Calculated properties

PuNi₅ in #191 | r2SCAN | volume-normalised absorption cross-section of a small spherical particle in water over 400–700 nm 14 μm²/μm³ | volume-normalised absorption cross-section of a small spherical particle in water over 700–1350 nm 3.9 μm²/μm³
Na₃LiCrSbO₆ in #5 | HSE06 | computed minimum vertical gap between the valence and conduction bands 4.50 eV | computed E_g^SOC 4.46 eV
C18H28CuF2N4O6 in P-1 | r2SCAN+rVV10 | μ_0M_s 0.022 T
HoPtGa in #62 | r2SCAN | Ho 5d partial density of states at the Fermi level per eV per Ho atom 0.52 | Pt 5d partial density of states at the Fermi level per eV per Pt atom 0.20 | Ga 4s partial density of states at the Fermi level per eV per Ga atom 0.042 | Ga 4p partial density of states at the Fermi level per eV per Ga atom 0.51